Simulation summary

The complex formed by F in an interstitial position and Si on the Hf site in m-HfO<sub>2</sub> was studied in DFT-HSE06 (remark: some electrons of Si_Hf–F_i(-3) may be the host's own; Si_Hf–F_i can rearrange into a lower defect), where its metastable (-2/-3) defect level above the top of the valence band equals 5.06 eV and its metastable (-2/-3) defect level below the bottom of the conduction band equals 0.63 eV.